Computed values

r2SCAN+rVV10 predicts that the (110) surface of CoPtCu in P4mm (7.6 Å film) has a vacuum work function of 4.99 eV.

HSE12s predicts that a WPt5(010) slab in Cmmm, No. 65 (11.7 Å film) has a vacuum work function of 4.96 eV.

GAM gives a TiTaMoAl(110) slab in P4mm, No. 99 (6.9 Å film) a vacuum work function of 4.57 eV.

DFT-r2SCAN gives a TiRh6Al5(010) slab in Cmmm, No. 65 (6.3 Å film) a vacuum work function of 4.83 eV.

r2SCAN+SOC predicts that a RuPtO4(010) slab in P2_1/c, No. 14 (6.7 Å film) has a vacuum work function of 6.25 eV.

DFT-PBEsol gives a CaMgYZn(110) slab in P4mm, No. 99 (12.6 Å film) a vacuum work function of 3.19 eV.

DFT (LDA) predicts that a (001) surface slab of Rh3Ni4 (about 12 Å thick ({100} on the underlying cubic axes), with Co for the outermost Rh) has a vacuum work function of 5.02 eV.

DFT-PBEsol gives a RuAl3(001) slab in P4_2/mnm, No. 136 (9.8 Å film) a vacuum work function of 3.99 eV.

DFT (LDA) gives an Y2ScAu(010) slab in Imm2, No. 44 (7.6 Å film) a vacuum work function of 3.56 eV.

DFT-r2SCAN predicts that a (110) surface slab of Pd2AuZn (about 9 Å thick) has a vacuum work function of 5.01 eV.

DFT (LDA) predicts that the (10-10) surface of delafossite YCuO2 in R-3m (7.1 Å film) has a vacuum work function of 4.66 eV.

DFT-PBEsol predicts that a BaPt(11-20) slab in P6_3/mmc, No. 194 (12.5 Å film) has a vacuum work function of 2.55 eV.

DFT-PBEsol gives a (110) film of TaPd2Zn (about 8 Å thick, with Rh for the outermost Pd) a vacuum work function of 4.71 eV.

DFT-PBEsol gives an Ir5Rh4(001) slab in Immm, No. 71 (5.7 Å film) a vacuum work function of 5.34 eV.

DFT-PBEsol gives the (001) surface of VW in P4/nmm (12.2 Å film) a vacuum work function of 4.34 eV.

optB88-vdW predicts that an In4SnTe5(100) slab in I4/mmm, No. 139 (6.6 Å film) has a vacuum work function of 4.65 eV.

v2-sregTM gives the (010) surface of Sr2CaAu in Pnma (10.3 Å film) a vacuum work function of 2.66 eV.

DFT-r2SCAN predicts that a SrAg2SbAs(100) slab in P4/nmm, No. 129 (6.9 Å film) has a vacuum work function of 4.29 eV.

When GeTe (R3m) is measured, the work function is 4.8 eV (2e+20 carriers per cm³, p-type, from Al-Al2O3-GeTe junction, tunnelling). AM05 gives the (110) surface of germanium telluride (GeTe) in P4/m, No. 83 (13.8 Å film) a vacuum work function of 4.29 eV.

DFT-PBEsol gives a B2 HfRu(110) slab in Pm-3m, No. 221 (13.6 Å film) a vacuum work function of 4.35 eV.

DFT-PBEsol gives a Ca2PdIn(110) slab in P4/mmm, No. 123 (9.9 Å film) a vacuum work function of 3.08 eV.

DFT-PBEsol predicts that a TaRh2Al(100) slab in I4/mmm, No. 139 (10.1 Å film) has a vacuum work function of 4.68 eV.

HSE12s predicts that a (110) surface slab of TiRu2Ni3Al4 (about 8 Å thick, with Pt for the outermost Al) has a vacuum work function of 4.98 eV.

DFT-HSE06 gives a Hf3NbC2Si2(11-20) slab in P3m1, No. 156 (8.0 Å film) a vacuum work function of 3.43 eV.